Simulation summary

compound	space group	system	theory	shortest P-Cu distance [Å]	displacement of P off the lattice site [Å]
Cu	Fm-3m	Co-P pair (Co on Cu's site and P on Cu's site), 108-site supercell, 3.59 Å apart, on lattice sites 3.57 Å apart, sharing 4 host neighbours	r2SCAN	2.52	0.01